First-principles data

the reaction Zn(Me-amd)(C2H5)* → Zn(C2H5)* + Me-amd* on Ni(111), Me-amd: N,N'-dimethylacetamidinate
functional: optB88-vdW//rev-vdW-DF2
remark: the same calculation in rev-vdW-DF2 missed its lab check; no saddle was found on the path
activation energy along the proposed path, from the adsorbed reactant: 0.00 eV
highest energy on the proposed pathway, relative to the vapour-phase reactant: -2.60 eV

amorphous InGaO_x (In/Ga = 1/2), O atom (bonded to 2 In and 1 Ga; 2.42 Å from the defect) at interstitial H (charge -1; as a hydroxyl; nearest metals Ga at 2.4 Å, Ga at 2.6 Å, In at 2.7 Å, Ga at 2.9 Å and In at 2.9 Å)
functional: LAK on r2SCAN geometries
remark: such values missed their lab check; a learned potential made the glass; metals trap two of the electrons, and in HSE06 such forms are almost never as stable as charge +1; includes a lasting rearrangement of the glass
¹⁷O QCC (C_Q): 3.65 MHz

Si0.5Ge0.5(100) with every Si–Ge dimer saturated by OH (on Si) and H (on Ge), adjacent dimers in a row oppositely oriented, W atom (in F5W; bonded to 5 F, and to O of the surface) of the adsorbed product of the step O-H* + WF6 → O-WF5* + HF, adsorbed at a surface density of 0.82 × 10¹⁴ per cm²
functional: r2SCAN ΔSCF on r2SCAN+rVV10 geometries
remark: its lab check passed, but had no case like this; one random arrangement of the alloy; its calibration, in a metal, may not carry over; the product may have lower forms; less sure, as electrons probably drifted into a level that the hole pulls down; functionals disagree widely; less sure for a transition metal in a compound
W 4f7/2 binding energy (referenced to the vacuum level of the adsorbate-free surface, calibrated to one measured line): 40.22 eV

ScF3(100) at its sixfold site, ligand transfer F* + HCl → Cl* + HF, which hands Cl to a top Sc atom (originally bonded to 6 F), 1.62 nm² cell
functional: HSE06-D3(BJ)//r2SCAN+rVV10
remark: r2SCAN+rVV10 missed its lab check on barriers; a barrierless path may exist; a higher saddle may lie on the way; a lower path may exist; a more strongly bound state lies off this path
largest cumulative energy rise from any state to a later one on the reaction and desorption pathway: 1.16 eV

bare AlN(10-10), etch step CH2F2(g) → CH2 (on 1 N) + 2 F (each on 1 Al), with the surface's Al-N formed, and Al-N parted (CH2F2 breaking its C-F bond), 0.93 nm² cell
functional: rev-vdW-DF2//r2SCAN+rVV10
remark: not checked against measurements; crowded by its periodic images
activation energy from the adsorbed state: 0.75 eV
ΔE_TS vs. isolated reactants: -0.08 eV
back-reaction barrier: 5.26 eV

antipolar o-Hf0.5Zr0.5O2 (001) film (Pbca, freestanding, 6 cation layers thick), indexed on a 10.0 × 5.2 × 5.1 Å cell, Hf/Zr in alternating planes, bare, 2 Gd_Hf + 1 V_O per 53 Å² cell, dopants in the middle layers
functional: LDA on r2SCAN+rVV10 geometries
remark: not checked against measurements; the doped film is only metastable; includes a rearrangement of a face
E_sol (from bixbyite Gd2O3, releasing m-HfO2): 0.268 eV per Gd
absolute difference in vacuum-level step between the doped and undoped films: 0.46 eV

monoclinic gallium(III) oxide, substitutional chlorine on the oxygen site paired with substitutional magnesium on the gallium site (ClO–MgGa), minimum-energy configuration at every charge state
functional: HSE06
remark: the supercell may bias an open shell's anisotropy; not checked against measurements
ΔE^f (q = +1, E_F = E_v, hydrostatic, ΔV/V_0 = -1.5%): 228 meV
ΔE^f (q = +1, E_F = E_v, hydrostatic, ΔV/V_0 = +1.5%): -226 meV
strain-induced shift in formation energy under -2% in-plane biaxial strain on (001), q = +1, E_F = E_VBM: 331 meV
strain-induced shift in formation energy under +2% in-plane biaxial strain on (001), q = +1, E_F = E_VBM: -207 meV
ΔE^f (q = +1, E_F = E_v, σ ∥ [100], ε = -1%): 24 meV
ΔE^f (q = +1, E_F = E_v, σ ∥ [100], ε = +1%): -21 meV

β-silicon nitride (P63/m), interstitial iridium atom (Ir(i)), charge -2, spin 1/2, about C3h symmetry, nucleus: Ir with 3 Si at 2.45 Å and 3 N at 2.57 Å, part of the defect and with the most spin
functional: r2SCAN on HSE06 geometries
remark: transition-metal guests' couplings missed their lab check; this charge is never the stable one; the orbital term is left out, and may be large; the isotropic part lacks core polarization; in a test radical the isotropic part was over 25% off the all-electron value
anisotropic ¹⁹³Ir hyperfine constant b (A∥ = a + 2b): -3.56 MHz

indium arsenide, Br replacing As, charge +2
functional: PBEsol
remark: the host's gap nearly or wholly closes in this functional
direction-independent on-site spring constant k of bromine: 2.0 eV/Å²

adsorbate-free Ge(100) with buckled Ge-Ge dimers in a p(2×2) arrangement, C atom (bonded to 3 C) of intact adsorbed Pt(MeCp)Me3, adsorbed at a surface density of 0.78 × 10¹⁴ per cm²
functional: r2SCAN ΔSCF on r2SCAN+rVV10 geometries
remark: its lab check passed, but had no case like this; partly dissociated, with a bond stretched by over 18%; at best metastable, as a reacted form is lower; less sure, as electrons probably drifted into a level that the hole pulls down
C 1s binding energy (referenced to the vacuum level of the adsorbate-free surface, calibrated to one measured line): 289.28 eV

Si dangling bond (backed by three O) with B in place of the Si near the interface of SiO2 on Si0.5Ge0.5(001) strained to Si, a-SiO2 side of interface 2, d = 3.2 Å
functional: r²SCAN
remark: one site in one model; not checked against measurements
passivation reaction energy (negative if exothermic) exchanging atoms with α-rhombohedral B and Si (Fermi level at mid-gap of Si0.5Ge0.5): -0.96 eV

niobium (Nb) (Im-3m), rhodium impurity atoms dissolved
functional: optB86b-vdW on r2SCAN geometries
remark: the same calculation in r2SCAN missed its lab check on differences between solutes
activation energy for vacancy-mediated diffusion at equilibrium, referenced to the most stable site: 4.13 eV

polar orthorhombic (Pca21) HfO2 with uncompensated vacancies on 3.12% of the O sites, (111) film at 0% biaxial strain, Hf32O62 cell, uniform polarization reversal through the tetragonal structure
functional: r2SCAN+rVV10
mean anion displacement between the two polarization states, relative to the cations: 0.603 Å
path-averaged effective charge of an anion: -1.94 e

near-interface V_N, Si3N4 on the polar faces of Al0.25Ga0.75N, Al0.25Ga0.75N(0001) metal face/a-Si3N4 interface 1, 1.2 Å into the Si3N4
functional: TASK
remark: one site in one model; a metastable level in HSE06; the glass itself may hold the carrier; the same calculation in HSE06 missed its lab check
+3/+2 CTL relative to the Al0.25Ga0.75N VBM: 0.81 eV

w-Al0.86B0.14N(0001) parallel-plate capacitor (WSi2(110) plates, shorted, V = 0), 8 cation planes thick, ordered alloy with zigzag chains of the rarer cation, tetragonal WSi2 strained to fit the film, single domain
functional: RPBE on r2SCAN+rVV10 geometries
remark: the same calculation in r2SCAN+rVV10 missed its lab check; an interface reacted; includes any change in the interface's bonding
electron barrier with polarization pointing away from the electrode minus that with it pointing toward the electrode: 0.45 eV

clean (110) surface of InP, etch step *InF + F2(g) → *InF-F + F (on 1 P), where F is shared with In (F2 splitting its F-F bond; once the site has reacted with 1 F2), surface area of 1.47 nm² per cell
functional: rev-vdW-DF2//r2SCAN+rVV10
remark: not checked against measurements; a barrierless path may exist; a higher saddle may lie on the way; a lower path may exist; the saddle covers only a later part of the step
activation barrier from the start of the path: 0.13 eV
ΔE_TS (relative to the separated reactants): -5.63 eV

gallium nitride (GaN), substitutional cadmium on the gallium site paired with an interstitial lithium atom (Cd(Ga)–Li(i)), charge +1, spin 1/2, about Cs symmetry, nucleus: N with 4 Ga at 1.94 to 1.95 Å, 2.98 Å from the atom with the most spin, mean of 2 alike
functional: HSE06
site-projected net spin of p character (PAW sphere): 0.049 electrons

GaF3(01-12) + 1 GaF3 unit, added Ga atom (originally bonded to 6 F) carrying 2 Br (the surface has 2 F fewer), surface area of 2.01 nm² per cell
functional: r2SCAN+rVV10
remark: a state may be metastable
Ga Bader charge: 1.81 e
overall QTAIM (Bader) charge of the ligands: -0.84 e
Ga atom outward displacement: 0.28 Å
shortest Ga–surface bond length: 1.90 Å
number of bonds still linking the Ga atom to the surface: 3

amorphous In-Ga-Zn-O (In:Ga:Zn = 3:2:1), Ga atom (bonded to 4 O; 2.70 Å from the defect) at interstitial H (charge -1; as a hydroxyl; nearest metals Ga at 2.3 Å, Ga at 2.6 Å, Zn at 2.6 Å, Ga at 2.7 Å and In at 2.9 Å)
functional: HSE06 on r2SCAN geometries
remark: such values missed their lab check; a learned potential made the glass; it may ionize in a larger cell; metals trap two of the electrons, and in HSE06 such forms are almost never as stable as charge +1
quadrupole interaction constant C_Q of the ⁷¹Ga nucleus: 14.1 MHz

a-HfO2/a-In3GaZn2O8 stack, In atom (bonded to 5 O at 2.11 to 2.25 Å; 2.4 Å from the defect's centre; 0.1 Å into the amorphous In3GaZn2O8 from the interface) at an O vacancy (charge +2; 0.7 Å into the amorphous In3GaZn2O8 from the interface) in a stack
functional: HSE06
remark: one small model of the interface
q_IAO(In) in the ground state: 1.19 e

clean monoclinic ZrO2(-111) surface, ligand transfer O* + COF2 → O-COF* + F*, which hands F to a top Zr atom (originally bonded to 6 O), surface area of 1.33 nm² per cell
functional: RPBE//r2SCAN+rVV10
remark: not checked against measurements; the ligand ends on another atom
reaction energy relative to the separated reactants: -1.91 eV

interstitial H in non-crystalline In-Ti oxide of metal ratio In:Ti = 5:1, charge state +1, H forms a hydroxyl on an O with three In neighbours (2.22, 2.22, 2.24 Å), nearest other O 1.62 Å from H
functional: r²SCAN
remark: a learned potential made the glass; this method's wavenumbers just missed their lab check
O-H stretching frequency in the harmonic approximation: 2965 cm⁻¹
O–H bond length: 1.002 Å
Q_B(H): 0.61 e

the reaction SiF3CH3* → SiF2CH3* + F* on Ni/Si-terminated NiSi(010) (axes b < a < c)
functional: r2SCAN+rVV10//rev-vdW-DF2
remark: the same calculation in rev-vdW-DF2 missed its lab check
E_a from the adsorbed reactant: 0.73 eV
saddle-point energy with respect to the gaseous reactant: 0.39 eV

low quartz (silica), substitutional germanium on the silicon site paired with substitutional tin on the silicon site (GeSi–SnSi), total spin moment of 1 μB in the -1 charge state and 0 μB in the -2 charge state
functional: HSE06
remark: the same atoms are lower as another defect; such values missed their lab check
Franck–Condon relaxation energy in charge state -1 after a vertical transition from charge state -2: 1.49 eV
Huang–Rhys factor for lattice relaxation after the charge-state change -2 → -1, evaluated in charge state -1: 44
accepting-mode phonon energy ħΩ for charge state -1, along the -1/-2 configuration coordinate: 28 meV
Franck–Condon relaxation energy in charge state -2 after a vertical transition from charge state -1: 1.46 eV
Huang–Rhys factor for lattice relaxation after the charge-state change -1 → -2, evaluated in charge state -2: 42
accepting-mode phonon energy ħΩ for charge state -2, along the -1/-2 configuration coordinate: 29 meV

cobalt (Co) (Fm-3m), freestanding [100]-oriented nanowire, 1 nm in diameter,, 26 atoms in one repeat length
functional: PBEsol
remark: not checked against measurements
per-atom excess energy E_exc vs. bulk (0 K): 0.812 eV/atom
excess energy per unit nominal surface area at 0 K: 3.12 J/m2

bare Mo(110), band of the symmetric Mo-Si stretch of SiH bonded to three Mo (one mode per cell) at the reacting site before the step SiH3* → SiH2* + H* (earlier: SiH4 dissociates at its bond to H), 1.1 nm² cell
functional: PBEsol
remark: not checked against measurements
infrared intensity per cell for polarization perpendicular to the surface: 2.7 km/mol

vitreous Ta2O5, reaction Ta-O + CH3OH → Ta-OCH3 + H-O of one molecule with one Ta-O bond, minimum over the sampled bonds of this type
functional: PBE0-D3(BJ) on r2SCAN+rVV10 geometries
remark: the same calculation in r2SCAN+rVV10 missed its lab check on reaction energies; a learned potential made the glass; the search is unsure in glasses with a metal; the attacked bond doesn't fully break
reaction energy ΔE referenced to the isolated molecule and the bare glass, negative if favorable: -0.65 eV

hydroxylated α-Al2O3(0001) surface bearing 15.3 bridging OH per nm², reaction O-H* + AlHMe2 → O-AlMe2* + H2 (first ligand exchange), in-plane supercell area of 1.37 nm²
functional: rev-vdW-DF2//r2SCAN+rVV10
remark: not checked against measurements; other bonds change too
ΔE_rxn (separated reactants → separated products): -1.93 eV
net energy change for adsorption plus surface reaction, starting from separated reactants and excluding product desorption: -2.02 eV
energy cost of releasing the product molecule from the surface into the gas phase: 0.09 eV

zircon-type hafnium silicate, substitutional titanium on the hafnium site (TiHf), charge +1, spin 1/2, about C1 symmetry, nucleus: Ti with 7 O at 1.93 to 2.23 Å, part of the defect, 2.82 Å from the atom with the most spin
functional: r2SCAN on HSE06 geometries
spin density integrated over the atom's Voronoi cell: -0.008 electrons

aqueous cleavage of the Sn-O bond of Sn(OH)3-OSn(OH)2CH3 (a cluster model of a tin-oxo resist) by HF2⁻, 3 additional explicit H₂O, etchant at 1 mol L⁻¹, path starting with binding of the new group at the metal center
functional: r2SCAN-D4/SMD//B3LYP-D4
remark: this method missed its lab check; includes the metal's uptake of water; the metal may hold too few waters; forms with a further bridge, which can be much lower, were left out
relative Gibbs energy of the pre-reactive complex (25 °C, separated reactants as zero): -52.7 kJ/mol
Gibbs free energy change at 25 °C from the separated reactants to transition state 1 (Sn-F bond-forming step): -34.7 kJ/mol
Gibbs energy change at 25 °C from the separated reactants to the first intermediate (bond uncleaved, metal bearing a new group other than water): -94.6 kJ/mol
G(TS2) − ΣG(isolated reactants) for the Sn–F bond-forming step at 25 °C: -51.1 kJ/mol
Gibbs free energy of the second intermediate (bond intact, new non-water ligand on the metal) relative to the separated reactants at 25 °C: -107.4 kJ/mol
ΔG‡ for Sn-O bond cleavage via TS3 measured from the separated reactants at 25 °C: -63.5 kJ/mol

SiH3CH3 adsorbed on Ru/Si-terminated CsCl-type RuSi(110) precovered with 6.2 CO per nm², in-plane cell area 0.97 nm²
functional: rev-vdW-DF2
remark: it may split as it lands
nearest-neighbour Si_ads–Ru_surf distance: 2.51 Å
nearest-neighbor distance from adsorbate Si to surface Si: 2.92 Å
nearest-neighbour H_ads–Ru_surf distance: 1.70 Å
C–H bond distance in the adsorbate: 1.10 Å
C–Si bond distance in the adsorbate: 1.88 Å
largest Si-H bond length inside the adsorbate: 1.74 Å

hydroxylated m-HfO2 (-111) with 2.3/nm² terminal OH and 2.3/nm² bridging OH, subsequently modified by replacing OH with F (3.1/nm²), recoil ejection of F from the surface, F sitting 1.11 Å below the top atom, 2-fold coordinated to substrate Hf, kicked straight out along the normal, lateral cell area 1.31 nm², 0 K
functional: RPBE on r2SCAN geometries
remark: not checked against measurements
vertical dissociation energy for removing a neutral fluorine atom at fixed geometry: 6.88 eV